First-principles data

OH/H-terminated Ge(100)-(2×1) (one of each per dimer, all OH on the same side of the dimer row), Si atom (in C4H12NSi; bonded to 2 H and N, and to O of the surface) of the adsorbed product of the step O-H* + SiH2(NEt2)2 → O-SiH2(NEt2)* + HNEt2, θ = 0.78 nm⁻² by PBEsol ΔSCF on r2SCAN+rVV10 geometries (remark: its lab check passed, but had no case like this; the product may have lower forms) -> EB(Si 2p3/2) (adsorbate-free surface E_vac = 0, calibrated to one experimental line) 105.76 eV
OH/H-terminated Si(100)-(2×1) (one of each per dimer, all OH on the same side of the dimer row), Si atom (bonded to 2 H, and to O of the surface) of intact adsorbed SiH2, θ = 0.85 nm⁻² by r2SCAN ΔSCF on r2SCAN+rVV10 geometries (remark: its lab check passed, but had no case like this; the surface is metastable, as it has a lower form; at best metastable, as a reacted form is lower) -> EB(Si 2p3/2) (adsorbate-free surface E_vac = 0, calibrated to one experimental line) 104.38 eV, Si 2p3/2 chemical shift referenced to the substrate's own Si 2p3/2 line 0.81 eV, initial-state component of the Si 2p3/2 binding energy shift with respect to the substrate line -0.65 eV, final-state (screening) contribution to the Si 2p3/2 binding energy shift from the substrate line 1.46 eV
CoSi2(111) (bare, Si-Co-Si termination), surface Si atom (bonded to 3 Co and 3 Si, and to Cl of the adsorbate; 0.1 Å below the adsorbate-free surface's top heavy atom; one of 3 alike) beside reacted SnCl4 (split into Cl2Sn (on Co and Si) and 2 × Cl (on Co and Si)), θ = 0.91 nm⁻² by PBEsol ΔSCF on r2SCAN+rVV10 geometries (remark: its lab check passed, but had no case like this; other products may be lower) -> Si 2p3/2 BE (vs. EF, one-point calibration to experiment) 99.83 eV, Si 2p3/2 chemical shift referenced to the substrate's own Si 2p3/2 line 0.25 eV
TiN(111) slab capped by a complete layer of NH in place of the next N plane, Si atom (in Cl3Si; bonded to 3 Cl, and to N of the surface) of the adsorbed product of the step N-H* + SiCl4 → N-SiCl3* + HCl, θ = 1.08 nm⁻² by PBEsol ΔSCF on r2SCAN+rVV10 geometries (remark: its lab check passed, but had no case like this; an idealized termination; the product may have lower forms) -> Si 2p3/2 BE (vs. EF, one-point calibration to experiment) 102.68 eV